Computed values

Q: What does r2SCAN meta-GGA give for Zn₄Pt₃MgSr₂ in P4̄m2?
A: The Bader volume averaged over Sr sites is 18.3 Å³, the Bader volume averaged over Mg sites is 7.2 Å³, the Bader volume averaged over Pt sites is 29.0 Å³ and the Bader volume averaged over Zn sites is 17.4 Å³.

Task: estimate the r2SCAN meta-GGA result for ordered Ta₁.₅Nb₁.₅Ir in R32.
Answer: Bader volume averaged over Ta sites 15.2 Å³, Bader volume averaged over Nb sites 14.5 Å³ and Bader volume averaged over Ir sites 23.5 Å³